First-principles data

Co3Si in Pm-3m, No. 221, under biaxial strain of +1.5% in the (111) plane, other dimensions fixed
functional: HSE06
net magnetic moment μ: 1.3 Bohr magnetons per atom